Formula; Symmetry; measured; Method; Result
Hg32Be6GeTcSe40; P-4; -; r²SCAN+rVV10; "density 7.63 g/cm³; energy above competing phases 76 meV/atom; cohesive energy 2.36 eV/atom; states at Fermi level 0.00 per eV per atom"
TiZrB4; P6/mmm; -; r2SCAN; "density 5.37 g/cm³; energy above competing phases 19 meV/atom; cohesive energy 6.93 eV/atom; states at Fermi level 0.11 per eV per atom"
Sc16Ge11Se; P-4; -; r2SCAN; "density 4.73 g/cm³; energy above competing phases 29 meV/atom; cohesive energy 4.89 eV/atom; states at Fermi level 0.63 per eV per atom"
Pd2Nd2O7; Fd-3m; -; r2SCAN; "density 7.27 g/cm³; energy above competing phases -60 meV/atom"
Ni3Sc; P-4m2; -; r2SCAN; "density 7.19 g/cm³; energy above competing phases 19 meV/atom; cohesive energy 4.88 eV/atom; states at Fermi level 0.77 per eV per atom"
Pd5S2; C2/c; -; r2SCAN; "density 9.28 g/cm³; energy above competing phases 59 meV/atom; cohesive energy 4.01 eV/atom; states at Fermi level 0.54 per eV per atom"
Nb6Na2C3O6; P63/mcm; -; r2SCAN; "density 5.90 g/cm³; energy above competing phases 65 meV/atom; cohesive energy 6.58 eV/atom; states at Fermi level 0.22 per eV per atom"
fluorite-type In2Pt; -; density 10.94 g/cm³ (damiaoite); r2SCAN; "density 10.74 g/cm³; energy above competing phases -50 meV/atom; cohesive energy 4.10 eV/atom; states at Fermi level 0.37 per eV per atom"
Ba4Zr3TiO12; I4mm; -; HSE06; "density 6.21 g/cm³; energy above competing phases 10 meV/atom"
Hf3CaN4; P63/mmc; -; r2SCAN; "density 10.72 g/cm³; energy above competing phases -8 meV/atom; cohesive energy 6.92 eV/atom; states at Fermi level 0.10 per eV per atom"
Ta36Si17C18Sb; P-6m2; -; r2SCAN; "density 12.22 g/cm³; cohesive energy 7.57 eV/atom; states at Fermi level 0.30 per eV per atom"
Cs2Ge2Se5; I-42m; Cs2Ge2Se5 (monoclinic): density 4.26 g/cm³ (calculated from X-ray cell); r²SCAN+rVV10; "density 4.16 g/cm³; energy above competing phases 29 meV/atom; cohesive energy 3.39 eV/atom"
Sc3Pt; P63/mmc; -; r2SCAN; "density 6.83 g/cm³; energy above competing phases 140 meV/atom; cohesive energy 5.09 eV/atom; states at Fermi level 0.88 per eV per atom"
Pd2B; Pnnm; density 9.93 g/cm³ (orthorhombic, theoretical density); r2SCAN; "density 9.76 g/cm³; energy above competing phases -32 meV/atom; cohesive energy 5.07 eV/atom; states at Fermi level 0.26 per eV per atom"
LaNiB; P4/nmm; -; r2SCAN; "density 6.25 g/cm³; energy above competing phases 49 meV/atom; cohesive energy 5.29 eV/atom; states at Fermi level 0.54 per eV per atom"
α-vanadyl sulfate; -; density 3.36 g/cm³ (α, powder, X-ray density); r²SCAN+U+rVV10; "density 3.61 g/cm³; energy above competing phases 12 meV/atom"
YSc3Pt4Sb4; P-43m; -; r²SCAN+rVV10; "density 9.49 g/cm³; energy above competing phases 10 meV/atom; cohesive energy 5.68 eV/atom"
Co4Ca7Na5N12; Pm; -; PBEsol; "density 3.28 g/cm³; energy above competing phases 65 meV/atom; states at Fermi level 0.52 per eV per atom"
GaCo8Ca4KGe7; I4mm; -; r²SCAN+rVV10; "density 5.50 g/cm³; energy above competing phases 73 meV/atom; cohesive energy 4.18 eV/atom; states at Fermi level 0.44 per eV per atom"
Sn2Zr6ScN6; R-3m; -; r2SCAN; "density 7.09 g/cm³; energy above competing phases 62 meV/atom; cohesive energy 6.52 eV/atom; states at Fermi level 0.29 per eV per atom"
CuIr4; P-3m1; -; r2SCAN; "density 20.01 g/cm³; cohesive energy 6.40 eV/atom; states at Fermi level 1.159 per eV per atom"
Sn2Zn7Na2As8; Pmmn; -; r²SCAN+rVV10; "density 5.33 g/cm³; energy above competing phases 12 meV/atom; cohesive energy 2.71 eV/atom"
Th4Al3; I-43d; -; r²SCAN+rVV10; "density 8.56 g/cm³; energy above competing phases 195 meV/atom; cohesive energy 5.35 eV/atom; states at Fermi level 1.05 per eV per atom"
AlInSiTe4; I222; -; r²SCAN+rVV10; "density 4.90 g/cm³; energy above competing phases 91 meV/atom; cohesive energy 3.32 eV/atom"
HfSnB; P-3m1; -; r2SCAN; "density 10.45 g/cm³; energy above competing phases 112 meV/atom; cohesive energy 5.83 eV/atom; states at Fermi level 0.27 per eV per atom"
Cs2Pt3In4Sb; R-3m; -; r²SCAN+rVV10; "density 8.24 g/cm³; cohesive energy 3.66 eV/atom; states at Fermi level 0.676 per eV per atom"
TcLi47O23N; Pm; -; r2SCAN; "density 2.34 g/cm³; energy above competing phases 177 meV/atom; cohesive energy 3.83 eV/atom"
NiAc4BaS4; Cmcm; -; PBEsol; "density 7.38 g/cm³; energy above competing phases 43 meV/atom; states at Fermi level 0.55 per eV per atom"
Zn3La5P3O5Br2; P4/nmm; -; r2SCAN; "density 5.75 g/cm³; energy above competing phases 2 meV/atom; cohesive energy 5.33 eV/atom"
Cd3CaS4; Pmn21; -; r²SCAN+rVV10; "density 3.99 g/cm³; energy above competing phases 94 meV/atom; cohesive energy 3.42 eV/atom"
NbTi7N8; Fm-3m; -; r2SCAN; "density 5.81 g/cm³; energy above competing phases 27 meV/atom; cohesive energy 6.69 eV/atom; states at Fermi level 0.40 per eV per atom"
Ac2Al9; I4/mmm; -; r2SCAN; "density 4.82 g/cm³; energy above competing phases 20 meV/atom; cohesive energy 3.88 eV/atom; states at Fermi level 0.43 per eV per atom"